{"formula": "third transition state in the aqueous cleavage of the Si-As bond of SiH2(OH)-AsH2 (a cluster model of arsenic-doped silicon) by acid hydrolysis with H3O⁺", "case": "3 further explicit waters, etchant at 1 mol/L, associative path; at this point: Si-As breaks and H transfer", "xc": "ωB97M-V/SMD//B3LYP-D4", "remark": "the vibrations don't confirm a saddle", "Si(central)–As(leaving) Wiberg index": 0.56, "net atomic charge of the silicon centre from intrinsic atomic orbitals [e]": 1.18, "IAO partial charge of the leaving arsenic atom [e]": 0.35}
{"formula": "first transition state in the aqueous cleavage of the Si-As bond of SiH2(OH)-AsH2 (a cluster model of arsenic-doped silicon) by acid hydrolysis with H3O⁺", "case": "3 further explicit waters, etchant at 1 mol/L, associative path; at this point: 2 H transfers", "xc": "ωB97M-V/SMD//B3LYP-D4", "Si(central)–As(leaving) Wiberg index": 0.87, "net atomic charge of the silicon centre from intrinsic atomic orbitals [e]": 1.03, "IAO partial charge of the leaving arsenic atom [e]": 0.22}
{"formula": "second transition state in the aqueous cleavage of the Si-As bond of SiH2(OH)-AsH2 (a cluster model of arsenic-doped silicon) by HF with H3O⁺", "case": "3 further explicit waters, etchant at 1 mol/L, its parts already together, associative path; at this point: H transfer", "xc": "ωB97M-V/SMD//B3LYP-D4", "Si(central)–As(leaving) Wiberg index": 0.86, "net atomic charge of the silicon centre from intrinsic atomic orbitals [e]": 1.07, "IAO partial charge of the leaving arsenic atom [e]": 0.20}